First-principles data

Compound, Space group, Functional, Remark, Surface energy [J/m2]
(01-12)-oriented BaSO3 surface, #160, r²SCAN, may be polar, 0.39